r2SCAN+rVV10 run on Ag/Al(111) surface alloy with 0.25 ML Ag in the top layer (remark: the added element's arrangement is assumed) finished: d-band centre of top-layer Ag relative to the Fermi level = -5.30 eV